First-principles data

## Pd6FeCr in I4mm
DFT (LDA) results
remark: doubtful
formation energy: 0.00 eV per atom